reaction Al(N(CH3)2)(Me-amd)* → Al(N(CH3)2)* + Me-amd* on Al-terminated NiAl(100), Me-amd: N,N'-dimethylacetamidinate
functional: rev-vdW-DF2
d(Al–N) at the transition state for the bond being cleaved: 3.20 Å
TS imaginary mode frequency with a frozen slab (absolute value): 84 1/cm
zero-point energy contribution to the forward activation barrier: -0.08 eV

reaction Al(Me-amd)Cl2* → AlCl2* + Me-amd* on Al/Cu-terminated η2-CuAl(001) (axes b < c < a), Me-amd: N,N'-dimethylacetamidinate
functional: rev-vdW-DF2
d(Al–N) at the transition state for the bond being cleaved: 2.61 Å
TS imaginary mode frequency with a frozen slab (absolute value): 78 1/cm
net QTAIM charge on the adsorbate in the transition state: -0.79 e
zero-point energy contribution to the forward activation barrier: -0.03 eV

reaction AlH2(N(CH3)3)* → AlH2* + N(CH3)3* on Al/Cu-terminated θ-CuAl2(101)
functional: rev-vdW-DF2
d(Al–N) at the transition state for the bond being cleaved: 3.60 Å
TS imaginary mode frequency with a frozen slab (absolute value): 38 1/cm
net QTAIM charge on the adsorbate in the transition state: 0.04 e
zero-point energy contribution to the forward activation barrier: -0.09 eV